First-principles data

Crystal & Case & Functional & Remark & CTL (+2/+1) relative to the m-HfO2 VBM [eV] & CTL (+1/0) relative to the m-HfO2 VBM [eV] \\
\hline
an O vacancy with added 2 H near the interface of monoclinic HfO2(001) on amorphous SiO2 & 1.5 Å into the monoclinic HfO2 from interface 1 & TASK & one site in one model; a metastable level in HSE06; the same calculation in HSE06 missed its lab check & 4.41 & 2.09 \\